Computed values

| compound | space group | theory | remark | result |
|---|---|---|---|---|
| Ti4SiN2 | #63 | r²SCAN | - | shear modulus of elasticity 118 GPa; elastic modulus 297 GPa; Poisson's ratio ν 0.26; density 4.86 g/cm3; bulk modulus 205 GPa; universal anisotropy index A^U 0.36 |
| Sr6CuBi2 | #189 | r2SCAN+rVV10 | - | mean Bader charge on strontium atoms 1.19 e; mean Bader charge on copper atoms -2.82 e; mean Bader charge on bismuth atoms -2.16 e |
| Ba3Ag3InTe6 | Cmc21 | r²SCAN | - | r2SCAN E_g w/o SOC 0.99 eV |
| YbIrSn | P-62m | r²SCAN | - | Re ε_r at 633 nm wavelength -0.96; ε_2 at 633 nm 18 |
| Ba3Bi4O | P21/c | HSE06 | - | theoretical E_g (direct) 0.20 eV; theoretical E_g^SOC 0.11 eV; theoretical spin-orbit-corrected direct band-gap energy 0.12 eV |
| RbLiThTe3 | #63 | r2SCAN+rVV10 | - | electron effective mass along the a axis 0.40 mₑ; m_e* along b 1.1 mₑ; m_e* along c 1.7 mₑ |
| NaEuFeH6 | #216 | HSE06 | - | theoretical E_g (direct) 1.70 eV |
| Rb3Ag2CoCl9 | #164 | r2SCAN+U+rVV10 | - | ΔH_f -1.4 eV atom⁻¹ |
| YCo9Si2 | #141 | r²SCAN | - | yttrium electric field gradient (V_zz) 2.32 ×10²¹ V/m²; (V_xx − V_yy)/V_zz at the Y site 0.00; silicon electric field gradient (V_zz) 2.24 ×10²¹ V/m²; (V_xx − V_yy)/V_zz at the Si site 0.44 |
| MnFeRuGa | #8 | r²SCAN | metallic, and in good metals electrons carry most of the heat | B/G 2.77; v_l 5.21 km s⁻¹; shear wave velocity 2.57 km s⁻¹; mean sound velocity v_m 2.89 km s⁻¹; Debye temperature θ_D 364 K; minimal lattice thermal conductivity (k_min) 1.0 W m-1 K-1 |
| TbPtSi | Pnma | r²SCAN | - | silicon electric field gradient (V_zz) 2.45 ×10²¹ V/m²; (V_xx − V_yy)/V_zz at the Si site 0.11 |
| ZnIn4 | #139 | r²SCAN | - | shear modulus of elasticity 4.2 GPa; elastic modulus 12.3 GPa; Poisson's ratio ν 0.45; density 7.29 g/cm3; bulk modulus 44.6 GPa; universal anisotropy index A^U 1.3 |
| SrRh2Zn | #166 | r²SCAN | - | shear modulus of elasticity 31.3 GPa; elastic modulus 83.0 GPa; Poisson's ratio ν 0.33; density 6.72 g/cm3; bulk modulus 74.3 GPa; universal anisotropy index A^U 6.3 |
| Ga2AlTe3 | #12 | r2SCAN+rVV10 | - | stiffness matrix element C46 7.9 GPa |
| La3BiTe3 | R-3 | r2SCAN+rVV10 | - | ab-plane effective electron mass 0.61 mₑ; m_e* along c 0.44 mₑ |
| Sr3NiPtO6 | R-3c | r2SCAN+U | - | average Bader volume per Sr atom 15.9 Å^3; average Bader volume per Ni atom 10.8 Å^3; average Bader volume per Pt atom 11.8 Å^3; average Bader volume per O atom 13.1 Å^3 |
| MgPtAgZn | #216 | r²SCAN | - | imaginary part of the interband dielectric function at 3 eV 6.8; imaginary part of the interband dielectric function at 5 eV 3.8 |
| Li2TlBr3 | #115 | r2SCAN+rVV10 | - | lithium electric field gradient (V_zz) 0.008 ×10²¹ V/m²; (V_xx − V_yy)/V_zz at the Li site 0.73; Li quadrupolar coupling constant C_Q (absolute value) 0.0079 MHz; highest nuclear quadrupole resonance frequency of lithium 0.0043 MHz; thallium electric field gradient (V_zz) 0.118 ×10²¹ V/m²; (V_xx − V_yy)/V_zz at the Tl site 0.00 |
| YNiZn11 | #12 | r²SCAN | - | theoretical energy band gap 0.0 eV |
| Sr2NiWO6 | #12 | r2SCAN+U | - | Ni quadrupolar coupling constant C_Q (absolute value) 0.763 MHz; highest nuclear quadrupole resonance frequency of nickel 0.381 MHz; tungsten electric field gradient (V_zz) 2.02 ×10²¹ V/m²; (V_xx − V_yy)/V_zz at the W site 0.46 |
| VPdAl2 | #123 | r²SCAN | - | mean Bader charge on vanadium atoms 0.25 e; mean Bader charge on palladium atoms -1.74 e; mean Bader charge on aluminum atoms 0.74 e |
| BaAg6O4 | #52 | r²SCAN | - | E(VB) − E(VB−1) 0.00 eV |
| K2NaPuF8 | #139 | r²SCAN | - | hull distance 16 meV atom⁻¹; cohesive energy E_c 4.39 eV atom⁻¹; density 4.44 g/cm3; ΔE_f with SOC -3.326 eV atom⁻¹ |
| La3Rh2In3Ge | #189 | r²SCAN | - | worst-axis resistivity scaling figure of merit ρ_0 × λ 30.6 ×10⁻¹⁶ Ω m² |
| Ba6AuIn2N | #14 | r²SCAN | - | 5d-projected local density of states at the Fermi level per eV per barium atom 0.34; 5d-projected local density of states at the Fermi level per eV per gold atom 0.015; 5s-projected local density of states at the Fermi level per eV per indium atom 0.015; 5p-projected local density of states at the Fermi level per eV per indium atom 0.85; 2p-projected local density of states at the Fermi level per eV per nitrogen atom 0.058 |
| EuMnSbF | #129 | r²SCAN | - | ab-plane effective electron mass 1.9 mₑ; m_e* along c 2.5 mₑ |
| Ra2PbF6 | #71 | r²SCAN | - | mean Bader charge on radium atoms 1.75 e; mean Bader charge on lead atoms 1.62 e; mean Bader charge on fluorine atoms -0.85 e |
| LaSbS3 | #62 | r²SCAN | - | m_e* along b 0.35 mₑ; m_e* along c 0.90 mₑ; electron effective mass along the a axis 1.5 mₑ |
| CoNi5Zn6 | #65 | r²SCAN | - | magnetic moment 0.0 μB per atom |
| AgZrF6 | #2 | r²SCAN | - | stiffness matrix element C24 -8.5 GPa; stiffness matrix element C25 7.3 GPa; stiffness matrix element C26 -1.3 GPa; stiffness matrix element C34 8.2 GPa; stiffness matrix element C35 -3.2 GPa; stiffness matrix element C36 -2.6 GPa |
| CsCu2TcI8 | #12 | r2SCAN+U+rVV10 | - | n(I 5p) per atom summed over filled states 5.3; barycentre of the filled part of the I 5p band referenced to the valence band edge E_v -2.42 eV |
| Na2VO(SO4)2 | P212121 | r2SCAN+U shifted to the HSE06 gap | - | refractive index n_a at 589 nm 1.61; real part of the refractive index for E ∥ b at 589 nm 1.66; refractive index at 589 nm for light polarized along c 1.69 |